{"formula": "MnAgS2", "sg": "#12", "xc": "r²SCAN", "remark": "elastically unstable", "single-crystal elastic constant C46 [GPa]": -16.7}
{"formula": "Ru4La3Ge4", "sg": "#217", "xc": "r²SCAN", "real part of the dielectric function at 633 nm": 8.9, "Im(ε) at 633 nm": 22}